Compound & Symmetry & Method & Result \\
\hline
rhombohedral CsLuSnS$_4$ & #148 & r²SCAN+rVV10 & shear modulus 9 GPa; Young's modulus E 24 GPa \\
orthorhombic Cs$_3$Au$_3$Sb$_2$ & #63 & HSE06 with spin-orbit coupling & calculated electronic band gap 1.71 eV \\